Computed values

At the GGA-PBEsol level, the step along [1-210] (that of faces tilted towards (10-10)) on the (10-11) surface of Co [P63/mmc] (unreconstructed, terrace ending in a close pair of planes, one layer high, from the vicinal (40-43) surface with terraces 17.0 Å wide, second lowest-energy edge termination in PBEsol, whose least coordinated atom is Co with 6 neighbours, mean over the Co atoms with 8 neighbours within 2.92 Å) shows an outward relaxation perpendicular to the vicinal surface relative to the bulk-terminated position of -0.05 angstrom, a mean signed deviation of bond lengths from their bulk values of -0.7 %, an εd − EF (occupied states only) of -2.01 eV and an on-site magnetic moment m of 1.78 μB.
According to r²SCAN, the (111) surface of cubic intermetallic CuPd [#221] (slab thickness 15.5 Å, surface cell 1×1, ions relaxed, plane spacing d = 0.86 Å at the cut, as-cut terminations Cu and Pd, Cu side, Cu atom nearest the vacuum) has an atomic displacement along the outward surface normal from the bulk-truncated position of -0.17 angstrom, a lateral atomic relaxation from the bulk-truncated position of 0.00 angstrom, a q_Bader of 0.20 e and a closest Cu-Pd contact of 2.46 angstrom.
At the GGA-PBEsol level, a kink on the close-packed B-type step (triangular microfacet) on the (111) surface of cubic Al (aluminum) [#225] (10-fold coordinated Al site (neighbors within 3.41 Å) on vicinal (17 19 9) with 8.2 Å wide terraces and a kink–kink distance of 12.8 Å, no reconstruction) shows an outward relaxation perpendicular to the vicinal surface relative to the bulk-terminated position of 0.18 angstrom and a mean signed deviation of bond lengths from their bulk values of 0.9 %.
At the r²SCAN level, the (01-12) surface of trigonal intermetallic Pd2Al3 [#164] (Ni2Al3-type structure, 16.9 Å relaxed slab in a 1×1 cell, cleaved where adjacent planes are 1.93 Å apart, Pd and Al exposed on both sides, for the Pd 0.20 Å below the outermost atomic position) (remark: the indices depend on the axes' setting, which may be turned 180° about c from the usual one) shows an atomic displacement along the outward surface normal from the bulk-truncated position of -0.10 angstrom, a lateral atomic relaxation from the bulk-truncated position of 0.08 angstrom, a q_Bader of -2.46 e and a closest Pd-Al contact of 2.498 angstrom.
At the r²SCAN level, the (11-20) surface of Ni2Al3 [P-3m1] (D513 structure, 16.0 Å slab, relaxed in the 1×1 cell, cut between atomic planes 2.00 Å apart, with Ni and Al outermost on both sides, for the outermost Al atom) shows an atomic displacement along the outward surface normal from the bulk-truncated position of 0.04 angstrom, a lateral atomic relaxation from the bulk-truncated position of 0.00 angstrom, a q_Bader of 1.28 e and a closest Al-Ni contact of 2.424 angstrom.
At the r²SCAN level, the (0001) surface of hexagonal HfB2 (hafnium diboride) [#191] (AlB2 prototype, asymmetric 17.4 Å slab optimized with 1×1 periodicity, cut across a 1.74 Å interplanar gap to end in B on one side and Hf on the other, top B site on the B side) (remark: r2SCAN probably overstates the clean faces' magnetism) shows an atomic displacement along the outward surface normal from the bulk-truncated position of -0.08 angstrom, a lateral atomic relaxation from the bulk-truncated position of 0.00 angstrom, a q_Bader of -0.46 e, a nearest-neighbor B-B distance of 1.811 angstrom and an on-site magnetic moment m of 0.00 μB.
According to GGA-PBEsol, the [1-12] step on the (110) surface of cubic Rh (rhodium metal) [#225] (unreconstructed monolayer-high step modeled by a (13 11 -1) vicinal slab with 13.1 Å terraces, at the Rh site having 10 neighbors within a radius of 3.20 Å) has an outward relaxation perpendicular to the vicinal surface relative to the bulk-terminated position of 0.00 angstrom, a mean signed deviation of bond lengths from their bulk values of -0.6 % and an εd − EF (occupied states only) of -2.78 eV.
At the r²SCAN level, the (10-10) surface of TiB2 [P6/mmm] (AlB2-type structure, 15.7 Å slab, relaxed in the 1×1 cell, cut between atomic planes 0.87 Å apart, with B outermost on one side and Ti on the other, on the side cut with Ti outermost, for the outermost Ti atom) (remark: r2SCAN probably overstates the clean faces' magnetism) shows an atomic displacement along the outward surface normal from the bulk-truncated position of -0.12 angstrom, a lateral atomic relaxation from the bulk-truncated position of 0.00 angstrom, a q_Bader of 1.29 e and a closest Ti-B contact of 2.282 angstrom.
At the r²SCAN level, the (0001) surface of hexagonal VSi2 (vanadium disilicide) [#180] (C40 crystal cleaved between atomic layers separated by 2.11 Å, 19.0 Å slab ending in V and Si at both top and bottom, after relaxation in the 1×1 cell, Si atom nearest the vacuum) (remark: r2SCAN probably overstates the clean faces' magnetism) shows an atomic displacement along the outward surface normal from the bulk-truncated position of 0.05 angstrom, a lateral atomic relaxation from the bulk-truncated position of 0.06 angstrom, a q_Bader of -0.42 e, a closest Si-V contact of 2.509 angstrom and an on-site magnetic moment m of 0.02 μB.
At the r²SCAN level, the (100) surface of HfC [Fm-3m] (16.2 Å slab, relaxed in the 1×1 cell, cut between atomic planes 2.32 Å apart, with Hf and C outermost on both sides, for the C atom 2.30 Å below the outermost atom) shows an atomic displacement along the outward surface normal from the bulk-truncated position of 0.02 angstrom, a lateral atomic relaxation from the bulk-truncated position of 0.00 angstrom, a q_Bader of -2.03 e and a closest C-Hf contact of 2.219 angstrom.
According to GGA-PBEsol, the [3-31] step on the (110) surface of WSi2 (tungsten disilicide) (C11b type, unreconstructed, single-layer step from the (5 4 -3) vicinal, terrace width 10.2 Å, W atom of coordination 9 (cutoff 3.13 Å)) has an outward relaxation perpendicular to the vicinal surface relative to the bulk-terminated position of -0.02 angstrom, a mean signed deviation of bond lengths from their bulk values of -0.2 % and an εd − EF (occupied states only) of -2.62 eV.
At the r²SCAN level, the (10-10) surface of hexagonal TaN (tantalum mononitride) [#189] (ε-phase structure, 18.0 Å slab, relaxed in the 1×1 cell, cut between atomic planes 1.50 Å apart, with Ta and N outermost on one side and Ta on the other, on the side cut with Ta and N outermost, for the Ta atom 1.46 Å below the outermost atom) (remark: r2SCAN probably overstates the clean faces' magnetism; may depend on the slab's thickness) shows an atomic displacement along the outward surface normal from the bulk-truncated position of 0.04 angstrom, a lateral atomic relaxation from the bulk-truncated position of 0.02 angstrom, a q_Bader of 2.05 e, a closest Ta-N contact of 2.07 angstrom and an on-site magnetic moment m of 0.02 μB.